## interstitial hydrogen near the interfaces of SiO$_{2}$ on the polar basal faces of 4H-SiC, a-SiO$_{2}$ on 4H-SiC(000$\bar{1}$), C face, interface 2, 3.1 Å into the SiO$_{2}$, neighbours 1 O at q = +1, 1 O at q = -1
HISS results
remark: one site in one model; its rebonding leaves an atom further out short of a bond; the H stays a proton, with its electrons on the stack's own atoms; the same calculation in HSE06 missed its lab check
disproportionation energy U_eff for 2 D^q → D^(q+1) + D^(q−1), q = 0: 2.09 eV

## Rh(CH2CHCH2)(CO)2 adsorbed on Rh(111) precovered with 7.9 O per nm², 1.01 nm² cell
rev-vdW-DF2 results
remark: the layer rearranges into a higher form than its reference, and a lower one may exist; the search may have missed a lower arrangement of the layer
net QTAIM charge on the adsorbate: 0.17 e
adsorption-induced work function change: -1.12 eV
maximum harmonic vibrational wavenumber of the adsorbate: 3130 cm⁻¹